DFT results

r2SCAN on HSE06 geometries run on gallium nitride, defect pair of a nitrogen monovacancy and an indium substitutional on gallium, charge 0, spin 1/2, about Cs symmetry, nucleus: Ga with 3 N at 1.93 to 1.97 Å, 3.32 Å from the atom with the most spin, mean of 2 alike (remark: the isotropic part lacks core polarization; in a test radical the isotropic part was over 25% off the all-electron value) finished: ⁶⁹Ga isotropic hyperfine coupling = 605 MHz, b(⁶⁹Ga) (axial hf term, A∥ = a + 2b) = 26.7 MHz